DFT results

| formula | space group | case | method | net μ_spin per cell [Bohr magnetons] | largest on-site spin moment [Bohr magnetons] |
|---|---|---|---|---|---|
| TlCoBiCl6 | P312 | O substituting for Cl, 1 in 18 | PBEsol | 10 | 2.532 |
| zinc-blende magnesium telluride | - | Mg-site P (PMg), site fraction 1/16 | TASK | 0.987 | 0.335 |
| lanthanum vanadate | P2₁/c | La-site Ca (Ca(La)), site fraction 1/4 | PBEsol | 1 | 0.123 |
| corundum-type indium oxide | R3̄c | In-site Be (BeIn), site fraction 1/12 | r2SCAN | 1 | 0.257 |